Q: What does rev-vdW-DF2 give for the reaction CHCHCHCHCHO* → CHCCHCHCHO* + H* on Mo(110) (remark: this method missed its lab check)?
A: The activation barrier from the adsorbed reactant is 0.35 eV.

Q: What does scalar-relativistic LDA give for an isolated Ta⁰–Tl⁰ atom pair (unrestricted formalism, lowest electronic state obtained) (remark: unlike r2SCAN's)?
A: The net number of unpaired spins (1.8 Å apart) is 0.00, the net number of unpaired spins (2 Å apart) is 0.00, the net number of unpaired spins (2.2 Å apart) is 0.00 and the net number of unpaired spins (2.4 Å apart) is 4.

Task: estimate the RPBE on rescaled rev-vdW-DF2 geometries result for In substituting for one Rh atom in the outermost plane of stepped Rh(211) (remark: the same calculation in rev-vdW-DF2 missed its lab check on pure metals).
Answer: substitution energy (In taken from gaseous InH3 minus 3/2 H2, Rh returned to solid Rh) -3.51 eV and segregation energy (from the like site 4.5 Å deep, negative if this site is favored) -1.76 eV

Task: estimate the ωB97M-V/SMD//B3LYP-D4 result for the aqueous cleavage of the Ge-H bond of GeH(GeH3)2-H (a cluster model of germanium) by water (helped by F⁻) (3 extra explicit H2O, [etchant] = 1 M, direct route, no adduct) (remark: this method missed its lab check; the change with temperature is unreliable; ωB97M-V's barriers for Ge and SiGe are far above those from measured etch rates).
Answer: Gibbs energy barrier at 80 °C (largest rise from the reactants or any minimum reached first) 170.7 kJ/mol and log10 of the Eyring rate per bond in s⁻¹ (80 °C, 1 mol/L of etchant) -12.4

Q: What does PBE0-D3(BJ)//ωB97X-D3(BJ) give for the gas-phase ion-pair formation e⁻ + CrO2H2 → Cr(O)H2⁺ (rearranged) + O⁻ + e⁻ (remark: not checked against measurements; the double hybrid and the other functionals disagree)?
A: The thermochemical threshold energy at 0 K is 11.11 eV.

Q: What does B2GP-PLYP-D3(BJ)//ωB97X-D3(BJ) give for the gas-phase dissociative ionization e⁻ + RuCl(NH2) → Ru(NH2)⁺ + Cl + 2 e⁻ (remark: not checked against measurements)?
A: The thermochemical threshold energy at 0 K is 11.33 eV.

Task: estimate the r2SCAN+rVV10 result for the reaction [C2H3O2]* + Ru(C6H6)(chd) → [C2H3O2]Ru(C6H6)* + chd (Ru(C6H6)(chd) = (benzene)(1,3-cyclohexadiene)ruthenium) at a full inhibitor layer of acetic acid (bound by AcOH + OH* → C2H3O2* + H2O; 3.4 per nm²), less one molecule per cell, on a-SiO2 with an OH site density of 4.1 sites/nm² (1.45 nm² of surface per supercell) (remark: not checked against measurements; from a constrained structure, not a true saddle; one patch of a glass that a learned potential made; the constraint may raise the top; the slab has a lower form; the true top may be higher).
Answer: transition-state energy (relative to the separated reactants) 2.37 eV and activation barrier (from the adsorbed state) 3.12 eV

Task: estimate the r2SCAN+rVV10 result for an O atom (bonded to H and C; donating an H bond to O) of intact adsorbed EtCOOH on hydroxylated m-HfO2(-111) slab with 2.3 singly coordinated and 2.3 bridge-bonded OH groups per nm² of surface (coverage 0.76 × 10¹⁴ cm⁻²) (remark: at best metastable, as a reacted form is lower).
Answer: bond length O-H 1.09 Å, bond length O-C 1.28 Å, hydrogen-bond length from H to its acceptor (donated to O) 1.36 Å and height above the adsorbate-free surface's top heavy atom 1.8 Å

Q: What does LAK give for rhombohedral AuNi3Si6 in R-3m (crystal structure from r2SCAN)?
A: The ballistic conductance per area (across the (0001) plane) is 0.223 ×10¹⁵ S/m², the ballistic conductance per area (across the (10-10) plane) is 0.512 ×10¹⁵ S/m², the ballistic conductance per area (across the (11-20) plane) is 0.488 ×10¹⁵ S/m² and the ballistic conductance per area (across the (10-11) plane) is 0.509 ×10¹⁵ S/m².

Task: estimate the r2SCAN meta-GGA result for tetragonal CaCu2O7Sr2Tl in P4/mmm (crystal structure from r2SCAN).
Answer: product ρλ of resistivity and mean free path (constant mean free path, along a) 26.2 ×10⁻¹⁶ Ω m², product ρλ of resistivity and mean free path (constant mean free path, along c) 408 ×10⁻¹⁶ Ω m² and product ρλ of resistivity and mean free path (constant mean free path, from the conductivity's mean over directions) 38.0 ×10⁻¹⁶ Ω m²

Q: What does RPBE ΔSCF on r2SCAN+rVV10 geometries give for a C atom (bonded to H, 2 C and Mg; one of 2 alike) of intact adsorbed MgCp2 on clean Ru(0001) (coverage 0.99 × 10¹⁴ cm⁻²) (remark: its lab check passed, but had no case like this; partly dissociated, with a bond stretched by over 18%)?
A: The core-level C 1s binding energy (from the Fermi level, calibrated to one measured line) is 284.38 eV.

Task: estimate the ωB97M-V//ωB97X-D3(BJ) result for HfF3 → HfF2 + F (gas phase) (remark: not checked against measurements; the spin-orbit correction may lower a closed shell slightly too much).
Answer: bond dissociation energy at 0 K 6.57 eV

Q: What does ωB97M-V//ωB97X-D3(BJ) give for the O-loss channel forming ReF5⁻ in DEA to gaseous ReOF5 (remark: not checked against measurements; far from the other functionals)?
A: The thermochemical threshold energy at 0 K is 1.21 eV.

Q: What does TASK give for an O vacancy near an interface of the HfO2/SiO2/Si(110) stack (1.6 Å into the amorphous SiO2 from interface 2, the first interface of SiO2 with HfO2, at a site bonded to 2 Si) (remark: one site in one model; shallow levels aren't counted)?
A: The stable charge across the gap of Si is 0.00 e.

Q: What does HSE06 hybrid DFT give for V_O with added H near the a-SiO2/a-InGaZnO4 interface (d_int = 2.2 Å (in a-InGaZnO4, from interface #2)) (remark: one site in one model; the defect moves or rebonds away from this site; an unsure charge correction; a lower structure may be missing; the passivant doesn't stay bonded at the defect; includes a wider rearrangement of the stack; not checked against measurements)?
A: The passivation reaction energy (negative if exothermic) exchanging atoms with H2 molecules (Fermi level at mid-gap of amorphous InGaZnO4) is -2.30 eV.

Q: What does RPBE + defect scattering theory give for Ru incorporated on the Al sublattice in trigonal Al3Ni2 in P-3m1 (Al(2d) site) (remark: not checked against measurements)?
A: The residual resistivity in the dilute limit (averaged over directions) is 55.0 μΩ cm per at.%.

Q: What does r2SCAN+rVV10 with PBEsol's Born charges and ε∞ give for rutile TiO2 with 2 Ti replaced by Er and 1 oxygen vacancy in a supercell of 8 formula units (lowest-energy ordering found, stress-free Imm2 structure, ideal rutile setting with a ≤ b, clamped single-domain response at 0 K) (remark: this method missed its lab check; undoped rutile TiO2 comes out much too soft)?
A: The lowest principal static permittivity is 14.1, the middle principal static permittivity is 41.6 and the highest principal static permittivity is 46.3.

Q: What does r2SCAN+rVV10//rev-vdW-DF2 give for the CH3C(C)C(CH)CH3* ⟶ CH3C(C)CCH3* + CH* dissociation on the mixed Ru/Si-terminated (110) facet of RuSi (CsCl type) (remark: the same calculation in rev-vdW-DF2 missed its lab check)?
A: The activation barrier from the adsorbed reactant is 1.52 eV.

Q: What does PBEsol on HSE06 geometries give for Fe incorporated on the Ga sublattice in monoclinic GaInO4Zn in P2/m (Ga and Zn ordered in rows, charge +1, spin 2, about Cs symmetry, nucleus: O with 1 Fe at 1.81 Å and 3 In at 2.33 to 2.34 Å, 1.81 Å from the atom with the most spin)?
A: The isotropic ¹⁷O hyperfine coupling a is -2.98 MHz, the axial ¹⁷O hyperfine coupling b (A∥ = a + 2b) is 4.20 MHz, the quadrupole coupling eQVzz/h of ¹⁷O is -4.15 MHz and the net spin on the atom (in its Voronoi cell) is 0.098 electrons.

Task: estimate the r2SCAN+rVV10 result for the reaction Al* + F* + HNMe2(g) → Al(NMe2)* + HF(g) at a top Al atom (originally bonded to 2 O and 2 F) on F-covered amorphous Al2O3 (7.2 F atoms/nm²) (periodic surface cell, 1.11 nm² in area) (remark: not checked against measurements; one patch of a glass that a learned potential made; the surface is metastable, as it has a lower form).
Answer: reaction energy of the ligand's uptake 1.00 eV

Task: estimate the B2GP-PLYP-D3(BJ)//ωB97X-D3(BJ) result for the gas-phase dissociative ionization e⁻ + AsH2(NMe2) → AsH(NMe2)⁺ + H + 2 e⁻ (remark: not checked against measurements).
Answer: thermochemical threshold energy at 0 K 9.44 eV

Q: What does LAK on r2SCAN geometries give for a Ga atom (bonded to 4 O at 1.84 to 1.85 Å) in amorphous In-Ga-Zn oxide (In:Ga:Zn = 1:3:2) (defect-free, quenched sample 7) (remark: such values missed their lab check; a learned potential made the glass)?
A: The quadrupole coupling C_Q of ⁷¹Ga is 9.0 MHz.

Q: What does r2SCAN meta-GGA give for the recoil ejection of O from the surface of clean MgO(100) surface (O recoil perpendicular to and away from the surface, outermost site, 5 O–Mg surface bonds, cell area 1.41 nm², 0 K) (remark: not checked against measurements)?
A: The frozen-atom removal energy (to take neutral O far away with every atom frozen) is 9.51 eV.

Task: estimate the LDA on r2SCAN geometries result for the intrinsic stacking fault on (111) in GaP in F-43m (with 2×10²⁰ free electrons per cm³) (remark: not checked against measurements).
Answer: fault energy 39.3 mJ/m²